{"formula": "Ta2Fe3Mn", "sg": "R-3m", "xc": "HSEsol", "net magnetic moment μ [μ_B/atom]": 1.50}
{"formula": "Li2MnSnSe4", "sg": "I-4", "xc": "SCAN", "net magnetic moment μ [μ_B/atom]": 0.00}
{"formula": "Cu3Se2", "sg": "R32", "case": "at the lattice parameters of Pd3Se2", "xc": "DFT (PBEsol)", "remark": "doubtful", "phonon-limited basal-plane resistivity at room temperature [μΩ·cm]": 204.8, "phonon contribution to the c-axis resistivity at room temperature [μΩ·cm]": 223.7, "EPC constant λ": 1.319, "average distance an electron travels between collisions at room temperature [nm]": 1.010}
{"formula": "LaGaOSe2", "sg": "Pbcm", "xc": "HSE12s+SOC", "hole effective mass mh* harmonically averaged over directions [m0]": 0.460}
{"formula": "Pt3TeS3Se2", "sg": "P3m1", "xc": "rVV10", "C33 [GPa]": 42.48, "C44 [GPa]": 29.92, "νH": 0.253}
{"formula": "SrPtAs", "sg": "P-6m2", "xc": "MACE-MPA-0 (machine-learned potential)", "average volume per atom [Å³ per atom]": 23.8}
{"formula": "NaPt2S3", "sg": "R-3m", "xc": "DFT (PBEsol)", "hole effective mass mh* harmonically averaged over directions [m0]": 1.252, "modulus of rigidity (Hill average) [GPa]": 16.92, "E_Hill [GPa]": 44.44, "C11 [GPa]": 106.2, "C12 [GPa]": 37.01}
{"formula": "Ta2W2Ru", "sg": "I4/mmm", "xc": "DFT (PBEsol)", "lowest optical phonon frequency at Γ (imaginary shown as negative) [cm-1]": 103.1, "phonon-limited basal-plane resistivity at room temperature [μΩ·cm]": 33.14, "phonon contribution to the c-axis resistivity at room temperature [μΩ·cm]": 42.09, "EPC constant λ": 0.879, "average distance an electron travels between collisions at room temperature [nm]": 4.454}